Simulation summary

crystal, space group, case, method, substitutional energy [eV]
CeRu2P2, I4/mmm, "S substituting for P, 1 in 10", hybrid DFT (HSE06), 1.36
hexagonal ScGaAl, "P-6m2, hexagonal", "W on the Sc site (W_Sc), sublattice concentration 1/12", PET-OMat-S (machine-learned potential), 2.77
tetragonal CsZn4P3, "P4/mmm, tetragonal", "Ba on the Cs site (Ba_Cs), sublattice concentration 1/4", SevenNet-l3i5 (machine-learned potential), -1.06
hexagonal TaVGe, "P-62m, hexagonal", "Ti on the vanadium site (Ti_V), sublattice concentration 1/9", DFT (PBEsol), -0.29